DFT results

Ba5Bi2OSe [No. 123], on the lattice of Ba5Bi2OTe by SCAN0 → calculated energy band gap 1.8 eV
Cd3STe2 [No. 156] by DFT (PBEsol) (remark: doubtful: the gap is so narrow that the bands may be crossed or inverted) → calculated energy band gap 0.1 eV
Cs2Pt3Se4 [No. 69] by HSE06 hybrid DFT → calculated energy band gap 2.3 eV
Sr2AgO2Br [R-3m] by WC → calculated energy band gap 2.8 eV